First-principles data

alpha-quartz GeO2 in P3221, #154, +2% biaxial strain in the (0001) plane by DFT-PBEsol -> mean electron mass 0.41 m_e
KLaO6Zr2 in Pmm2, #25 by DFT-r2SCAN (remark: doubtful) -> mean electron mass 0.72 m_e
AlNbO6Pb2 in Pmm2, #25, +1.5% biaxial strain in the (001) plane by DFT (LDA) (remark: doubtful) -> mean electron mass 0.51 m_e
AlB7N8 in Imm2, #44, at 2 GPa by PBE+D3(BJ) (remark: doubtful) -> mean electron mass 0.75 m_e
O4TaY in P21, #4, +2.4% biaxial strain in the (001) plane, other dimensions held by DFT-PBEsol -> mean electron mass 1.41 m_e
Ga4N6ScY in Cm, #8 by DFT-PBE -> mean electron mass 0.42 m_e
CdO7Si2Ti in C2, #5 by DFT-r2SCAN (remark: doubtful) -> mean electron mass 2.38 m_e
ordered Mo0.75W0.25Se2 in Imm2, #44, +3.6% biaxial strain in the (010) plane by PBE+D3(BJ) -> mean electron mass 0.70 m_e
BrNa in Fm-3m, #225, on the lattice of NaCl by DFT-PBEsol -> mean electron mass 0.29 m_e
ordered Sn0.5Si0.5O2 in R-3m, #166, at 8 GPa by DFT-r2SCAN -> mean electron mass 0.61 m_e
ordered CuCl0.25I0.75 in Cm, #8, +1.8% shear strain between [001] and [010] by GFN1-xTB (tight binding) -> mean electron mass 0.23 m_e
ordered Cd0.25Zn0.75Te in P3m1, #156 by DFT-PBE -> mean electron mass 0.07 m_e